tetragonal AlYSi in I41md, #109 / PBEsol / density of states within about 0.2 eV of the Fermi level 0.126 states/eV per atom
tetragonal TcSr2O4(0 0 1) surface in I4/mmm, #139, 19.2 Å thick layer / HLE17 / density of states within about 0.2 eV of the Fermi level 0.379 states/eV per atom
monoclinic Ga2Ag7Au2(1 1 0) surface in C2/m, #12, 4.6 Å thick layer / LDA / density of states within about 0.2 eV of the Fermi level 0.323 states/eV per atom
tetragonal HfTe in P4/nmm, #129, nanosheet, 1 monolayer / HSE06+D3(BJ) / density of states within about 0.2 eV of the Fermi level 0.672 states/eV per atom
tetragonal PtTa(1 0 1) surface in P4/mmm, #123, 4.6 Å thick layer / r2SCAN (remark: doubtful) / density of states within about 0.2 eV of the Fermi level 0.917 states/eV per atom
AuAsTe in Cm / mBEEF / density of states within about 0.2 eV of the Fermi level 0.297 states/eV per atom / mean Fermi velocity 7.359 10⁵ m/s
tetragonal FeLaCN in P4/nmm, #129 / HSE06 / density of states within about 0.2 eV of the Fermi level 0.218 states/eV per atom
TaMo, (001) film, about 11 Å thick ({110} on the underlying cubic axes) / r2SCAN / density of states within about 0.2 eV of the Fermi level 0.740 states/eV per atom